Computed values

compound	symmetry	system	theory	remark	result
rutile SnO2	P42/mnm	B on O's site	HSE06	-	B–O nearest-neighbour bond length for charge +5 1.48 Å; B dopant offset from the lattice site at q = +5 1.84 Å; B–O nearest-neighbour bond length for charge +3 1.49 Å; B dopant offset from the lattice site at q = +3 2.99 Å
gaseous OsCp⁺	-	singlet, cation of: (cyclopentadienyl)osmium	ωB97X-D3(BJ)	-	center–ligand internuclear distance R(Os–C) 2.098 Å
(01-12) surface of α-AlF$_{3}$ at its pentacoordinate site	-	reaction Al* + 3 F* + 2 CH3CN(g) → Al vacancy + AlF3(CH3CN)2(g) at a top Al atom (originally bonded to 5 F), lateral cell area of 1.92 nm²	RPBE//r2SCAN+rVV10	not checked against measurements	overall reaction energy per removed atom 1.92 eV
symmetric Σ17 (223) [1-10] tilt grain boundary in face-centered cubic copper	-	-	r2SCAN	may depend on the cell's size	radius of the largest interstitial hole, to the nearest nucleus 1.92 Å